Simulation summary

| Crystal | Space group | Method | Result |
|---|---|---|---|
| Ca2Ir3AgSn4 | P-4m2 | r2SCAN meta-GGA | real part of the dielectric constant at a wavelength of 633 nm -7.2; imaginary part of the dielectric function at 633 nm 9.2 |
| Ag2PbInF8 | P-1 | r2SCAN meta-GGA | indium 5s occupation number per atom 0.5; mean energy of the filled indium 5s states measured from the valence band edge -6.03 eV; indium 5p occupation number per atom 0.5; mean energy of the filled indium 5p states measured from the valence band edge -4.58 eV; fluorine 2p occupation number per atom 5.6; mean energy of the filled fluorine 2p states measured from the valence band edge -3.60 eV |
| Fe4Al13 | C2/m | r2SCAN meta-GGA | iron 3d occupation number per atom 7.2; occupied Fe 3d band centre relative to EF -1.68 eV; aluminum 3p occupation number per atom 2.2; occupied Al 3p band centre relative to EF -4.12 eV |
| Rb2KMn2F7 | I4/mmm | r2SCAN+U | hole eff. mass (ab plane) 28 m0 |
| Ca4Au2N | I4/mmm | r2SCAN meta-GGA | L* (CIELAB colour) 72; CIELAB a* -17; CIELAB yellow-blue coordinate b* 23; CIELAB chroma 29 |
| Rh3PtBi4 | P2/m | r2SCAN meta-GGA | plasma frequency 5.69 eV; Fermi-surface rms average of vF 6.79 ×10⁵ m/s; electrical resistivity times electron MFP 11.0 ×10⁻¹⁶ Ω m²; smallest principal plasma frequency 5.15 eV; ħω_p (max) 6.09 eV; ρ0λ along the best axis 9.57 ×10⁻¹⁶ Ω m² |
| Na3CoCl6 | P-1 | r2SCAN+U | cobalt 3d occupation number per atom 6.9; mean energy of the filled cobalt 3d states measured from the valence band edge -4.59 eV; chlorine 3p occupation number per atom 5.6; mean energy of the filled chlorine 3p states measured from the valence band edge -1.27 eV |
| Ni3Pd2In8 | Cmmm | r2SCAN meta-GGA | abs. cross section per particle volume (small sphere in water, 400–700 nm) 17 μm²/μm³; abs. cross section per particle volume (small sphere in water, 700–1350 nm) 5.8 μm²/μm³ |
| BaHgSe2 | Pmc21 | r2SCAN+rVV10 | K0 37 GPa |
| perovskite HoCrO3 | - | r2SCAN+U | Pugh's ductility index (B/G) 1.97; longitudinal acoustic velocity 6.62 km/s; speed of sound (transverse waves) 3.64 km/s; mean sound speed 4.06 km/s; Debye temperature 547 K; amorphous limit of the lattice thermal conductivity 1.6 W/(m·K) |
| TiSnSe4 | C2/m | r2SCAN+rVV10 | interband imaginary permittivity ε″ at 3 eV 7.4; interband imaginary permittivity ε″ at 5 eV 9.2 |
| ScNiSn | Pnma | r2SCAN meta-GGA | average partial charge on scandium by Bader partitioning 1.55 e; average partial charge on nickel by Bader partitioning -0.91 e; average partial charge on tin by Bader partitioning -0.65 e |
| Hg4CdTeSe4 | I-4m2 | HSE06 hybrid DFT | computed VBM–CBM gap 0.00 eV |
| RbCeTe4 | P4/nbm | r2SCAN+rVV10 | volume 36.6 Å3/atom |
| Fr2Rb3H5 | C2/m | r2SCAN+rVV10 | splitting of the top two valence bands 0.30 eV |
| Sc7Pd2Te2 | Imm2 | r2SCAN meta-GGA | ⟨V_Bader⟩(Sc) 14.2 Å3; ⟨V_Bader⟩(Pd) 37.1 Å3; ⟨V_Bader⟩(Te) 37.0 Å3 |
| Sr2SnIrO6 | P21/c | r2SCAN meta-GGA | elastic modulus c44 72.9 GPa; elastic modulus c55 71.6 GPa; elastic modulus c66 84.6 GPa; elastic modulus c15 1.3 GPa; elastic modulus c25 -6.5 GPa; elastic modulus c35 7.7 GPa |
| Y6BiP4 | Cmcm | r2SCAN+rVV10 | net magnetic moment μ 0.00 Bohr magnetons per atom |
| Fe2Ni5Zn | I4/mmm | r2SCAN meta-GGA | spontaneous magnetization 1.09 T; spin polarization of the density of states at the Fermi level -43 % |
| HfIrIn | P-62m | r2SCAN meta-GGA | DOS(EF) (with SOC) 0.23 per eV per atom |
| Ba3Ge2Bi | Pmc21 | r2SCAN meta-GGA | computed band gap in the presence of spin-orbit coupling 0.00 eV |
| TiVCoAl | F-43m | r2SCAN meta-GGA | magnetic moment at the Ti site 0.30 μB; magnetic moment at the V site 2.21 μB; magnetic moment at the Co site -0.06 μB |
| SrGa2Bi | P21/m | r2SCAN+rVV10 | ρλ figure of merit along the worst transport axis 31.9 ×10⁻¹⁶ Ω m² |
| Mg3(BO3)2 | Pnnm | r2SCAN meta-GGA | Pugh's ductility index (B/G) 1.58; longitudinal acoustic velocity 8.99 km/s; speed of sound (transverse waves) 5.27 km/s; mean sound speed 5.84 km/s; Debye temperature 828 K; amorphous limit of the lattice thermal conductivity 2.5 W/(m·K) |